DFT results

Task: estimate the GGA-PBE result for cubic B₄SbP₃ (P4̄3m, No. 215) ((110)-plane biaxial strain: +3%, cell clamped out of plane).
Answer: hole mass (harmonic mean over directions) 0.295 m_e, energy relative to the unstrained cell 25.72 meV/atom and mean in-plane stress, positive in tension 9.838 GPa

Q: What does mBJ give for rhombohedral ScInO₃ (R32, No. 155) ((0001)-plane biaxial strain: +1%)?
A: The hole mass (harmonic mean over directions) is 1.701 m_e.